* GeO2 on Ge(111), Ge atom (bonded to 3 Ge at 2.48 to 2.50 Å; 0.0 Å from the defect's centre; 0.5 Å into the Ge from the interface) at a Ge dangling bond (backed by three Ge) (charge -1; 0.5 Å into the Ge from the interface) in a stack: r²SCAN ΔSCF on HSE06 geometries (remark: atoms' shifts narrowly missed their lab check; one small model of the interface) core-level Ge 2p binding-energy shift (relative to the mean line inside the Ge without the defect) -1.14 eV
* HfO2/SiO2 bilayer on (001)-oriented Si0.75Ge0.25 epitaxially strained to the Si lattice, Ge atom (bonded to 3 Si at 2.41 to 2.44 Å; 2.0 Å from the defect's centre; 7.5 Å into the Si0.75Ge0.25 from the Si0.75Ge0.25/SiO2 interface at the channel's lower face) at a Si vacancy (charge -2; 7.3 Å into the Si0.75Ge0.25 from the Si0.75Ge0.25/SiO2 interface at the channel's upper face) in a stack: HSE06 ΔSCF (remark: atoms' shifts narrowly missed their lab check; one small model of the interface; the alloy is an ordered stand-in; an unsure alignment; not converged with the cell's size) core-level Ge 2p binding-energy shift (relative to the mean line inside the Si0.75Ge0.25 without the defect) -1.34 eV
* SiO2 on the (001) surface of Si0.5Ge0.5 constrained in plane to the silicon lattice, Ge atom (bonded to 2 Si at 2.36 to 2.37 Å and 2 Ge at 2.39 to 2.42 Å; 2.7 Å from the defect's centre; 7.8 Å into the Si0.5Ge0.5 from the interface) at interstitial H (charge -1; 7.9 Å into the Si0.5Ge0.5 from the interface) in a stack: PBEsol ΔSCF on HSE06 geometries (remark: atoms' shifts narrowly missed their lab check; one small model of the interface; the alloy is an ordered stand-in) core-level Ge 2p binding-energy shift (relative to the same atom without the defect) -0.40 eV, initial-state part of the Ge 2p shift (relative to the same atom without the defect) -0.36 eV, final-state (screening) part of the Ge 2p shift (relative to the same atom without the defect) -0.04 eV
* coherent epitaxial Si0.5Ge0.5 film on Si(001), Ge atom (bonded to 3 Si at 2.41 to 2.43 Å; 2.1 Å from the defect's centre; 1.9 Å into the Si0.5Ge0.5 from the interface) at a Si vacancy (charge -2; 0.7 Å into the Si0.5Ge0.5 from the interface) in a stack: r²SCAN ΔSCF on HSE06 geometries (remark: atoms' shifts narrowly missed their lab check; one small model of the interface) core-level Ge 2p binding-energy shift (relative to the same atom without the defect) -1.28 eV
* Ge (germanium), phosphorus–gallium complex (P_Ge–Ga_Ge), at the measured lattice, charge 0, atom: Ge with 1 P at 2.40 Å and 3 Ge at 2.46 to 2.47 Å, 2.4 Å from the defect: r²SCAN ΔSCF (remark: such values missed their lab check; one k-point can split like atoms by about 0.3 eV) core-level Ge 2p binding-energy shift (relative to the perfect crystal) 0.38 eV, initial-state part of the Ge 2p shift (relative to the perfect crystal) 0.34 eV, final-state (screening) part of the Ge 2p shift (relative to the perfect crystal) 0.04 eV
* hexagonal lanthanum oxide, hydrogen–germanium complex (H_i–Ge_La), charge +2, atom: Ge with 4 O at 1.77 to 1.80 Å, part of the defect: PBEsol ΔSCF on r²SCAN geometries (remark: such values missed their lab check) core-level Ge 2p binding-energy shift (relative to Ge on La's site at charge +1) 0.10 eV
* β-silicon nitride, vacancy–germanium complex (V_N–Ge_Si), charge +3, on the N site with 3 Si at 1.73 Å, atom: Ge with 3 N at 1.75 to 1.76 Å, part of the defect: PBEsol ΔSCF on r²SCAN geometries (remark: such values missed their lab check) core-level Ge 2p binding-energy shift (relative to Ge on Si's site at charge 0) 2.16 eV
* pseudomorphic Si0.75Ge0.25 on Si(001), Ge atom (bonded to 4 Si at 2.41 to 2.62 Å; 3.5 Å from the defect's centre; 6.4 Å into the Si0.75Ge0.25 from the other interface) at a Ge vacancy (charge -2; 7.6 Å into the Si0.75Ge0.25 from the interface) in a stack: PBEsol ΔSCF on HSE06 geometries (remark: atoms' shifts narrowly missed their lab check; one small model of the interface) core-level Ge 2p binding-energy shift (relative to the same atom without the defect) -0.75 eV, initial-state part of the Ge 2p shift (relative to the same atom without the defect) -0.66 eV, final-state (screening) part of the Ge 2p shift (relative to the same atom without the defect) -0.09 eV
* monoclinic ZrO2 [P21/c], Ge on Zr's site next to Mg on Zr's site, charge -2, atom: Ge with 6 O at 1.83 to 2.18 Å, part of the defect: PBEsol ΔSCF on r²SCAN geometries (remark: such values missed their lab check) core-level Ge 2p binding-energy shift (relative to Ge on Zr's site at charge 0) -0.39 eV